Simulation summary

formula; symmetry; theory; result
SiBr4; P21/c; r2SCAN+rVV10; bulk modulus 8 GPa
BaSrSb2As2; Pm; r2SCAN+rVV10; resistivity times mean free path along worst axis 153 ×10⁻¹⁶ Ω m²
KNa5H6; C2/m; r²SCAN; calculated least direct gap 4.05 eV
CaMg30NbO32; P4/mmm; r²SCAN; calculated band gap 1.1 eV